* rhombohedral TcAuAgCl₆ [R3]: rVV10 enthalpy of formation -0.61 eV per atom